At the optB88-vdW//rev-vdW-DF2 level, the reaction Al(C2H5)(MeCp)* → Al(MeCp)* + C2H5* on Al-terminated D023-ZrAl3(110) (remark: this method puts whole depositions too far uphill) shows a ΔE_rxn (species adsorbed separately) of -0.08 eV.
At the HSE level, the N_Si–H complex near the Si(001)/HfO2 interface (8.2 Å into the Si from interface 2, the lower (001) face of Si against HfO2) (remark: one site in one model; one charge is only metastable; the passivant doesn't stay bonded at the defect; this method missed its lab check) shows a thermodynamic transition level ε(+1/0) relative to the Si valence band maximum of -0.26 eV.
According to rev-vdW-DF2, the sublimation Ti2(dmae)4(C2H4O2)2(s) → Ti2(dmae)4(C2H4O2)2(g) (C2H4O2 has SMILES [O-]CC[O-]) (molecular crystal, space group P-1, 1 formula unit per primitive cell) (remark: this method missed its lab check on differences between like compounds) has a zero-point energy change on sublimation of -3.5 kJ mol⁻¹.
At the B3LYP-D4/C-PCM level, the aqueous cleavage of the Si-H bond of SiH2(GeH3)-H (a cluster model of SiGe) by HF with H3O⁺ (3 further explicit waters, etchant at 1 mol/L, its parts already together, direct path with no adduct) (remark: this method missed its lab check) shows a Gibbs free energy increase at 25 °C between the two points that define the ωB97M-V barrier of 111.1 kJ mol⁻¹.
At the HSE level, a Zr atom (bonded to 6 O at 1.98 to 2.79 Å; 2.3 Å from the defect's centre; 1.7 Å into the amorphous ZrO2 from the interface) at an O vacancy (charge +2; 1.8 Å into the amorphous ZrO2 from the interface) in a stack of amorphous ZrO2 on amorphous Al2O3 (remark: one small model of the interface; includes a wider rearrangement of the stack) shows a net charge on Zr from ground-state IAO population analysis of 1.62 e.
At the r²SCAN level, a Ga atom (with a share of the trapped electrons; neighbours O at 1.91, 1.93 and 2.00 Å; nearest metal Zn at 2.60 Å; 1.48 Å from the defect) at an O vacancy (charge 0; the missing O was bonded to 1 Ga and 2 Zn; nearest metals Ga at 1.5 Å, Zn at 1.5 Å, Zn at 2.2 Å, Zn at 3.2 Å and Zn at 3.6 Å) in amorphous ternary oxide containing gallium and zinc in a mole ratio of 1 to 5 (remark: not checked against measurements; a learned potential made the glass; with the core hole its sign may differ) shows an initial-state Ga 1s core-level binding energy shift relative to the Ga average in the defect-free film of 0.06 eV and an initial-state Ga 1s core-level shift (CLS) from the same atom's binding energy in the pristine structure of 0.21 eV.
At the CCSD(T) with measured sublimation enthalpies and rev-vdW-DF2's formation energy of the solid level, the reaction 5 MoH2Cp2(g) + 3 SiHCl3(g) + 3 H2(g) → Mo5Si3(s) + 10 CpH(g) + 9 HCl(g) shows a ΔH_rxn(298 K) of 3.00 eV.
According to GGA-PBEsol, the band of the Hf-N stretch of N bonded to two C and Hf (mixed with the rock of CH3 bonded to C; 3 modes per cell) at the reacting site after the step Si-H* + Hf(NEtMe)4 → Si-Hf(NEtMe)3* + HNEtMe on dimerized Si(100) slab (2×1 reconstruction, one terminal H per dimer atom) (1.2 nm² cell) (remark: the product may have lower forms) has a harmonic vibrational frequency (intensity-weighted average) of 565 cm-1.
According to GGA-PBEsol, the band of the rock of CH3 bonded to N (mixed with the antisymmetric N-C stretch of CH3 bonded to N; the 4th highest in wavenumber of 4 such; one mode per cell) at the reacting site after the step SiMe3(NMe2) → SiMe3* + NMe2* on bare α-quartz SiO2(0001) reconstructed with surface Si-O-Si bridges (1.4 nm² cell) (remark: such values missed their lab check in r2SCAN+rVV10; the product may have lower forms) has a harmonic wavenumber of 1040 cm-1.
According to r2SCAN molecular dynamics, one impact of a neutral 25 eV F atom on pristine monoclinic HfO2(-111) (incident along the normal, on a line that passes 0.80 Å from O 1.2 Å below the top and 1.59 Å from Hf 1.2 Å below the top, slab at 0 K, depths below the host's highest atom, negative above it) (remark: one trajectory, not a mean) has an instantaneous projectile kinetic energy (t = 22.1 fs) of 8.52 eV, an instantaneous projectile kinetic energy (t = 29.5 fs) of 8.68 eV, an instantaneous projectile kinetic energy (t = 52 fs) of 0.89 eV, an instantaneous projectile kinetic energy (t = 120.3 fs) of 0.63 eV, an instantaneous projectile kinetic energy (t = 194.5 fs) of 0.29 eV and an instantaneous projectile kinetic energy (t = 276.8 fs) of 0.47 eV.
At the GGA-PBEsol level, the [010]-oriented step edge on the (100) face of W (wolfram) (Im-3m) (unreconstructed, one layer high, from the vicinal (501) surface with terraces 7.9 Å wide, for the W atom with 8 neighbours within 3.28 Å) shows an outward relaxation perpendicular to the vicinal surface relative to the bulk-terminated position of -0.20 angstrom, an average relative bond-length change Δd/d_bulk of -2.9 % and a centre of the occupied d band (ε_d − E_F) of -2.17 eV.
According to HSE06 (relaxed in HSE06), interstitial O in amorphous In-Ga-Zn-O with an In:Ga:Zn atomic ratio of 2:1:1 (at a site where it rests at charge 0 as a peroxide ion, with O bonded to Ga at 2.01 Å, In at 2.18 Å, and O bonded to In at 2.20 Å, In at 2.21 Å, In at 2.60 Å) (remark: a learned potential made the glass; not checked against measurements, and a related check on crystals missed; one site in one model; includes a lasting rearrangement of the glass) has an E_CBM - E(−/2−) of 1.29 eV, an E(0/2−) - E_VBM of 1.67 eV and an E(−/2−) - E_VBM of 1.23 eV.